Calculated properties

compound	space group	system	theory	lowest optical phonon at the zone centre (negative if imaginary) [cm⁻¹]
zirconium nitride	P63/mmc	-3% uniaxial strain along [1-100]	PW91	169.9